First-principles data

α-cristobalite SiO₂(101) surface with 4.9 single silanol groups per nm², N atom (in C5H15N2Si; bonded to 2 C and Si; accepting an H bond from O) of the adsorbed product of the step O-H* + SiMe2(NMe2)2 → O-SiMe(NMe2)2* + CH4, coverage 0.61 × 10¹⁴ cm⁻² | r²SCAN ΔSCF on r²SCAN+rVV10 geometries (remark: not checked against measurements; the product may have lower forms) | N 1s photoemission peak shift on the binding-energy scale, taking N coordinated to 2 C and one Si in vapor-phase SiMe2(NMe2)2 as zero: 0.79 eV | initial-state component of the N 1s chemical shift with respect to N with one Si and 2 C neighbours in bis(dimethylamino)dimethylsilane vapour: 1.48 eV | N 1s core-level shift due to final-state relaxation (reference: nitrogen attached to 2 C and one Si in an isolated SiMe2(NMe2)2 molecule): -0.69 eV